Simulation summary

Formula  Symmetry  Method  Result
WMo₃Te₂S₆  P-6m2, #187  r2SCAN+rVV10  occupied Te 5p band center relative to the Fermi level -3.74 eV; S 3p electron count per atom (filled states) 4.3; occupied S 3p band center relative to the Fermi level -4.71 eV
BaSr₂Re₂O₉  R-3m, #166  r2SCAN meta-GGA  avg. Bader vol. (Ba) 19.6 Å3; avg. Bader vol. (Sr) 16.3 Å3; avg. Bader vol. (Re) 9.4 Å3; avg. Bader vol. (O) 12.4 Å3
LiCe2GaS5  Cmc21  r2SCAN meta-GGA  depth of the opposite-spin VBM below the overall VBM 1.16 eV; width of the fully spin-polarized energy window above the CBM 0.18 eV
CaY2In3  P4/mmm  r2SCAN meta-GGA  calcium electric field gradient (Vzz) -0.22 ×10²¹ V/m²; EFG asymmetry parameter η at the Ca site 0.00; unsigned quadrupole coupling constant (QCC) of Ca 0.212 MHz; max. NQR freq. (Ca) 0.045 MHz; yttrium electric field gradient (Vzz) 1.37 ×10²¹ V/m²; EFG asymmetry parameter η at the Y site 0.00